| compound | system | theory | shortest bond from adsorbate Zr to surface Cu [Å] |
|---|---|---|---|
| ZrCl4 adsorbed on bare Cu(111) | coverage 1.14 per nm², intact | vdW-DF2 | 2.80 |